First-principles data

| Compound | Space group | Case | Method | Remark | Result |
|---|---|---|---|---|---|
| AuMgSr₂ | P4/mmm | (110) surface, t_film = 8.1 Å | HSE06 hybrid DFT | - | work function 2.57 eV |
| NiAuSn4 | P21/c | (001) surface, 13.2 Å film | DFT-LDA | doubtful | density of states within about 0.2 eV of the Fermi level 0.562 states/eV per atom |